OFR2 run on CoPdNi₆ in P-6m2, #187 finished: net magnetic moment μ = 0.74 μB/atom